Calculated properties

Within r²SCAN+rVV10, OH adsorbate on a clean wurtzite ZnO(10$\bar{1}$0) slab (coverage 0.75 per nm², intact) (remark: a self-trapped state could be lower; the gap nearly closes, so it's sensitive to the cell and method) is found to have a shortest O_ads–Zn_surf bond distance of 1.99 angstrom and a largest change in O-H bond length on adsorption of -0.012 angstrom.